When HfSSe on GaSe with the S plane at the interface (S-Hf-Se upward), AbbA CaB stacking (registry given bottom first, anions in caps, strained to a shared lattice constant a) is calculated with rev-vdW-DF2 (remark: not checked against measurements), the absolute VBM position (referenced to the vacuum above) is -5.982 eV and the CBM energy referenced to the top-surface vacuum level is -5.196 eV. We ran LC-ωPBE-D3(BJ)/SMD//B3LYP-D4 on the aqueous cleavage of the Si-O bond of Si(OSi(OH)3)F2-OSi(OH)3 (a cluster model of SiO2) by water (helped by H3PO4) (plus 3 explicit H2O, etchant conc. 1 M, proceeding associatively) (remark: this method missed its lab check) and found that its Gibbs free energy of the fourth transition state (Si-O bond cleavage) relative to the separated reactants at 25 °C is 39.7 kJ mol⁻¹ and its Gibbs energy ΔG of the post-reactive complex relative to the reactants at infinite separation (25 °C) is 19.5 kJ mol⁻¹. We ran CCSD(T)//ωB97X-D3(BJ) on the gas-phase dissociative electron attachment e⁻ + MoCl4Br → MoCl4 + Br⁻ (remark: not checked against measurements; some of this molecule's thresholds have a large triples correction) and found that its thermochemical onset at 0 K is -1.99 eV. We ran r2SCAN ΔSCF on r2SCAN+rVV10 geometries on a Cl atom (in C2H6ClSi; bonded to Si, and to Hf of the surface) of reacted SiMe2Cl2 (split into C2H6ClSi (on Hf and O) and Cl (on Hf)) on clean monoclinic HfO2(-111) slab (adsorbed at an areal density of 0.76/nm²) (remark: its lab check passed, but had no case like this; other products may be lower) and found that its Cl 2p3/2 binding energy (referenced to the vacuum level of the adsorbate-free surface, calibrated to one measured line) is 205.26 eV. When a supported Mg_3 cluster on hydroxylated α-Al2O3(0001) at a bridging-OH density of 15.3 nm⁻² (putative global minimum, unreacted with the surface) is calculated with rev-vdW-DF2 (remark: the same calculation in r2SCAN+rVV10 missed its lab check; may include a change of the surface itself), the energy gain per atom on clustering of isolated adatoms (positive if clustering is favourable) is 0.17 eV, the E_detach (one atom to an isolated adatom) is 0.60 eV, the E_f/atom, referenced to the bulk metal is 0.79 eV and the average energy per atom needed to remove all atoms of the cluster from the surface to vacuum as free atoms is 0.58 eV. We ran r2SCAN+rVV10 on the etch step (*Ge)(*GeH)GeCl2 + HCl(g) → (*GeH)GeCl3 + *GeH (HCl breaking the Ge-Ge back bond; once the site has reacted with 1 HCl) on hydrogen-terminated germanium (110) with one Ge-H bond per top-layer atom (A_cell = 1.36 nm²) and found that its Δμz per cell (surface with adsorbed products − initial surface, z pointing out of the surface) is -0.17 e Å. When a random distribution of S on the Si sublattice of NiSi in Pnma (3.1 defects per 100 lattice sites, i.e. 6% of the Si sublattice, static lattice, directionally averaged) is calculated with PBEsol + Kubo-Greenwood, the ρ_res is 37.0 uOhm cm and the residual resistivity per unit defect concentration is 12 μΩ cm per % of sites. When the band of the antisymmetric deformation of CH3 bonded to N (12 modes per cell) at the reacting site after the step O-H* + Hf(NMe2)4 → O-Hf(NMe2)3* + HNMe2 on Si0.5Ge0.5(100), with OH on each dimer's Si and H on its Ge, on alternate sides of the row (1.2 nm² cell) is calculated with PBEsol (remark: not checked against measurements; one random arrangement of the alloy; the product may have lower forms; rough, from few k-points), the in-plane IR intensity per cell (x + y) is 77 km/mol. When an isolated Y adatom on Rh(111) is calculated with PBEsol (remark: the same calculation in r2SCAN+rVV10 missed its lab check on barriers), the surface migration energy by the hopping mechanism, easiest direction is 0.183 eV. We ran ωB97X-D3(BJ) on gaseous SnCl3(hfac)⁻ (doublet, anion of: trichloro(hexafluoroacetylacetonato)tin) and found that its net atomic charge of tin in the Hirshfeld scheme is 0.61 e, its lowest net atomic charge on Cl from Hirshfeld population analysis is -0.28 e, its most positive chlorine Hirshfeld atomic charge is -0.23 e, its Hirshfeld partial charge on the hexafluoroacetylacetonate ligand is -0.86 e, its net Hirshfeld spin population at the Sn site is 0.02 and its Hirshfeld spin population on each Cl atom is 0.00. We ran HSE06 on interstitial H near the interface of Al2O3 on cation-terminated In0.5Ga0.5As(001) (0.1 Å into the amorphous Al2O3 from interface 1, the upper cation-terminated (001) face of In0.5Ga0.5As against Al2O3, bonded to 1 O at charge +1, bonded to 1 O at charge -1) (remark: one site in one model; one charge is only metastable; the H stays a proton, with its electrons on the stack's own atoms; its depth differs with its charge; this method missed its lab check; includes rebonding) and found that its optical (vertical) defect level for charge 0 → +1, referenced to the valence band edge of In0.5Ga0.5As is 0.25 eV, its relaxation energy after the vertical transition from charge 0 to +1 is 1.07 eV and its 1D configuration coordinate offset ΔQ, charge states +1/0 is 12.7 amu^½ Å. We ran r2SCAN+rVV10 on GaAs(110) with one OH on each top Ga and one H on each top As, with adsorbed CO (0.74 intact molecules per nm²) (remark: the surface is metastable, as it has a lower form; at best metastable, as a reacted form is lower in r2SCAN+rVV10) and found that its minimum nonbonded C(ads)···H(surf) distance is 2.26 Å and its largest C-O bond length change upon adsorption is -0.001 Å. We ran harmonic transition-state theory on r2SCAN+rVV10//rev-vdW-DF2 on the reaction Ir(MeCp)(chd)* + O* → Ir(MeCp)* + cyclo[CH(O)CHCH2CH2CHCH]* on Ir(100) (chd: 1,3-cyclohexadiene) (remark: the same calculation in rev-vdW-DF2 missed its lab check on barriers; an adsorbate's ring lies on the surface, and has nearly left its metal; the path may rise further; the barrier may be far too high, as the path may not begin at the reactant's lowest pose; only an estimate, as no saddle converged) and found that its base-10 logarithm of the per-site forward rate constant in s⁻¹ at 200 °C and unit coverages is -2.4, its base-10 logarithm of the per-site forward rate constant in s⁻¹ at 300 °C and unit coverages is 0.2 and its base-10 logarithm of the per-site forward rate constant in s⁻¹ at 400 °C and unit coverages is 2.1. When Ti-substituted Pca2₁ Hf0.5Zr0.5O2, 12.5% of cation sites ((111)-oriented film at +2% epitaxial strain, biaxial, one Hf14Zr14Ti4O64 special quasirandom structure, uniform switching in which polar layers become spacers and vice versa) is calculated with PBEsol (remark: not checked against measurements), the polarization reversal barrier is 34.5 meV per formula unit, the relative energy of the reversed state (initial state = 0, dopants not redistributed) is -2.3 meV per formula unit and the ferroelectric polarization Ps along c, half of the total reversal 2P_s is 41.8 μC/cm2. When an isolated Zn adatom on Al(100) is calculated with transition-state theory on PBEsol with r2SCAN+rVV10's prefactor (remark: the same calculation in r2SCAN+rVV10 missed its lab check on barriers; the prefactor is assumed, and may be tenfold off), the per-path rate constant for adatom exchange with a surface atom at 25 °C is 2.9e+06 s⁻¹, the per-path rate constant for adatom exchange with a surface atom at 100 °C is 5.5e+07 s⁻¹, the per-path rate constant for adatom exchange with a surface atom at 250 °C is 1.6e+09 s⁻¹ and the per-path rate constant for adatom exchange with a surface atom at 400 °C is 1e+10 s⁻¹. We ran r2SCAN+rVV10//rev-vdW-DF2 on the elementary step SiH2Cl2* → SiHCl2* + H* on δ-phase Ni2Si(100) in the b < a < c axis setting (Ni termination) with Si pre-adsorbed at 13.4 per nm² (slab cell with a surface area of 1.05 nm²) (remark: the same calculation in rev-vdW-DF2 missed its lab check on clean surfaces' barriers; the surface itself rearranges; it binds differently on the clean surface) and found that its change in apparent activation energy relative to the clean surface, both measured from the gas phase is 2.06 eV. When a C atom (in C3H7O; bonded to H, O and 2 C) of reacted Ti(OiPr)4 (split into C9H21O3Ti (on Mo and O) and C3H7O (on Mo)) on Mo(110) surface with a 1/2 ML (2×1) oxygen overlayer in threefold sites (adsorbed at an areal density of 0.55/nm²) is calculated with r2SCAN ΔSCF on r2SCAN+rVV10 geometries (remark: not checked against measurements; other products may be lower), the core-level C 1s binding-energy shift (relative to C bonded to H, O and 2 C in gaseous Ti(OiPr)4, after adding the adsorbate-free surface's work function) is -0.47 eV, the initial-state part of the C 1s shift (relative to C bonded to H, O and 2 C in gaseous Ti(OiPr)4, after adding the adsorbate-free surface's work function) is 1.46 eV and the final-state (screening) part of the C 1s shift (relative to C bonded to H, O and 2 C in gaseous Ti(OiPr)4, after adding the adsorbate-free surface's work function) is -1.93 eV. When an Al-for-Zr substitution paired with a La-for-Zr substitution in ordered Hf0.5Zr0.5O2 in Pc (polar orthorhombic phase, Hf and Zr in alternate (001) planes, charge -1, spin 1/2, about C1 symmetry, nucleus: Hf with 7 O at 2.05 to 2.30 Å, 2.14 Å from the atom with the most spin) is calculated with HSE06 (remark: this charge is never the stable one; the isotropic part lacks core polarization), the Hf-177 isotropic HFCC is 6.60 MHz and the axial part (A∥ − A_iso)/2 of the ¹⁷⁷Hf hyperfine tensor is 3.11 MHz. We ran r2SCAN molecular dynamics on one impact of a neutral 25 eV Kr atom on F/Si(100)-(2×1) (two F per dimer, one on each atom) (at normal incidence onto a 0 K slab, aimed 0.1 Å from the highest Si, flight line 0.59 Å from F (1.5 Å above the top) and 0.10 Å from Si (at the top), depth below the top host atom, heights above it negative) (remark: one trajectory, not a mean) and found that its projectile dNN (t = 69.9 fs) is 2.23 Å, its projectile dNN (t = 180.5 fs) is 3.08 Å, its projectile dNN (t = 303.5 fs) is 3.69 Å, its projectile dNN (t = 411.5 fs) is 3.25 Å and its projectile dNN (t = 519.5 fs) is 3.60 Å. When Ta occupying the Al site at the (211) twin boundary in θ-CuAl2 (1.36 solute atoms/nm²) is calculated with r2SCAN + Landauer transport (remark: this method missed its lab check on pure metals' clean boundaries; may include another fault beside the boundary; may not be converged), the excess specific resistance relative to the clean boundary is 0.128 fΩ m², the areal resistance is 1.04 fΩ m², the average probability of electron reflection is 49.8 % and the Landauer–Büttiker conductance per unit area is 0.4781 ×10¹⁵ S/m². When an O atom (bonded to 1 In and 3 Zn; 3.43 Å from the defect) at an O vacancy holding one H (charge +1; as H on metal; the missing O was bonded to 2 In and 1 Zn; nearest metals Zn at 2.0 Å, In at 2.1 Å, In at 2.5 Å, Zn at 2.8 Å and Zn at 3.2 Å) in In-Zn-O in the amorphous phase (In:Zn at. ratio 1:5) is calculated with LAK on r2SCAN geometries (remark: such values missed their lab check; a learned potential made the glass), the ¹⁷O quadrupole coupling constant (C_Q) is -2.83 MHz. When an N atom (in a molecule with no bond to the surface; bonded to 2 C and Sn; one of 3 alike) of intact adsorbed Sn(NMe2)4 on α-cristobalite SiO2(101) with 2.4 OSiMe3 and 2.4 OH per nm² (coverage 0.61 per nm²) is calculated with HSE06 ΔSCF on r2SCAN+rVV10 geometries (remark: its lab check passed, but had no case like this; one of several forms of this termination; at best metastable, as a reacted form is lower), the N 1s binding energy (referenced to the vacuum level of the adsorbate-free surface, calibrated to one measured line) is 402.91 eV. We ran DD-PBE0 on HSE06 geometries on a Cl-for-O substitution paired with a Fe-for-Ga substitution in monoclinic Ga2O3 (charge +1, spin 5/2, on the O site with 3 Ga at a mean 1.91 Å and the Ga site with 6 O at a mean 2.00 Å, about C1 symmetry, nucleus: O with 3 Ga at 1.87 to 2.13 Å and 1 Fe at 1.94 Å, 1.94 Å from the atom with the most spin) and found that its ¹⁷O A_iso is -11.5 MHz, its uniaxial hyperfine constant b of the oxygen-17 nucleus (A∥ = a + 2b) is -3.19 MHz, its quadrupolar coupling constant χ of oxygen-17 is -2.34 MHz and its integrated spin magnetization in the atom's Voronoi volume is 0.133 electrons. We ran rev-vdW-DF2 on H2 on Ru(0001) with 5.9 preadsorbed CO per nm² (slab cell with a surface area of 1.02 nm²) (remark: this method missed its lab check on clean surfaces) and found that its ΔE_ads (negative for stable adsorption) is -0.51 eV.